DFT results

With DFT (r2SCAN), we obtain for the (001) face of triclinic potassium gadolinium molybdate (K-terminated, with O beneath, from the bulk band edges) an electron affinity of 2.17 eV.
Calculations on a S vacancy defect in orthorhombic Ga3Al2P3S3 (Pmm2) (site 1b at 0 0.5 0.22) with r2SCAN with HSE06 band edges (remark: further charges may be stable) yield a transition level above valence band (+2/0) of 0.50 eV and a transition level below conduction band (+2/0) of 2.17 eV.
Calculations on a random alloy of LaV0.75Sc0.25O3 (P21/c) with hybrid DFT (HSE06) yield a calculated band gap of 2.68 eV.
With r2SCAN with HSE06 band edges, we obtain for V on In's site in Ra2In2O5 (Ima2) (site 4b at 0.25 0.56 0.02) (remark: further charges may be stable) a unpaired electrons (charge +2) of 0.00 and a unpaired electrons (charge +1) of 1.